| Crystal | Space group | Case | Functional | Remark | Result |
|---|---|---|---|---|---|
| Sn2InPd2Au | P-3m1, no. 164 | (11-20)-oriented surface, 6.8 Å slab | PET-MAD-S 1.6 (machine-learned potential) | - | specific surface energy 0.7 J m-2 |
| Ti2Cs2Te3Se | P1, no. 1 | - | SevenNet-0 (machine-learned potential) | - | formation energy -1.1 eV/atom |
| orthorhombic AgCNS | - | Sn atom occupying a S lattice site (Sn_S), 1 of 8 replaced | GGA-PBEsol | - | energy of substitution 2.0 eV |
| AlZrTaO6 | P42nm | neutral Ta vacancy, 36-atom cell | GGA-PBEsol | doubtful: the moment doesn't fit the electron count, so bands are partly filled on this k-mesh | computed maximum gap around the Fermi energy 2.440 eV; computed energy gap between occupied and unoccupied states 0.000 eV |